DFT results

At the DFT (r2SCAN) level, magnesium tin nitride (space group Cm) shows a mean distance from the Sn site to its 4 nearest neighbours of 2.081 Å.